Simulation summary

Compound & Symmetry & Functional & Site moments (U) [μB] \\
\hline
cubic Rb$_4$Pa$_3$UO$_{12}$ & Im-3m, no. 229 & r2SCAN & 0.91 \\